With DFT (PBEsol), we obtain for a lead substitutional on platinum (PbPt) (site 2 of 2) in monoclinic Al8CuPt3 in C2/m (1 in 9) a lattice constant a of 7.226 Å, a b-axis lattice constant of 4.175 Å, a unit cell dimension c of 13.90 Å, a mean dopant–neighbour distance over the 8 closest atoms of 2.817 Å and a relative change in volume per atom of 2.612 %.

Calculations on monoclinic ClK2N2 in C2/m with HSE06 hybrid DFT yield a density of states within about 0.2 eV of the Fermi energy of 0.313 states/eV per atom.

Calculations on the (001) facet of orthorhombic lithium superoxide in Pbca (11.0 Å film) with HSE06 hybrid DFT yield a calculated band-gap energy of 2.14 eV.

With CHGNet 0.3.0 (machine-learned potential), we obtain for the (010) facet of monoclinic InN3Sc2 in C2/c (4.8 Å film) a specific surface energy of 1.18 J/m2.

With DFT-LDA, we obtain for palmierite-type Ba3O8P2 a calculated largest gap near EF of 5.201 eV and a calculated ε(lowest unoccupied) − ε(highest occupied) of 5.201 eV.

Calculations on a cadmium substitutional on zinc (CdZn) in hexagonal HfPdZn4 in P6/mmm (1 in 24) with HISS yield a density of states within about 0.4 eV of the Fermi energy of 0.243 states/eV per atom.

Calculations on La substituting for Yb (site 1 of 3) in Yb7Au3 in P63mc (1 in 28) with BEEF-vdW yield a density of states within about 0.4 eV of the Fermi energy of 0.631 states/eV per atom.

Calculations on an arsenic substitutional on zinc (AsZn) (site 2 of 2) in 4H-zinc sulfide (1 in 16) with HSE06 hybrid DFT yield an energy of substitution of 4.49 eV.

With HSE06 hybrid DFT, we obtain for a platinum substitutional on rhodium (PtRh) (next to 11 Nb and 3 Rh) in orthorhombic Nb13Rh3 in Amm2 (1 in 6) an energy of substitution of -0.29 eV.

Calculations on the (001) surface of SrCa2Te3 in Immm (13.6 Å film) with HSE06 hybrid DFT yield an ionization energy of 4.88 eV.

Calculations on monoclinic O2S2SnSr2 in C2/m with HSE06 hybrid DFT yield a calculated largest gap near EF of 3.494 eV and a calculated ε(lowest unoccupied) − ε(highest occupied) of 3.494 eV.

Calculations on Pd6S in P-31c with r2SCAN meta-GGA yield a lattice constant a of 5.088 Å and a unit cell dimension c of 9.563 Å.